We ran r²SCAN on the Y3CuAl3Si2 (10-10) surface (P-62m) and found that its surface energy γ is 1.25 J/m². When CaIn5O8 (F-43m) is calculated with r²SCAN, the Fermi velocity (RMS average) is 6.38 10⁵ m/s.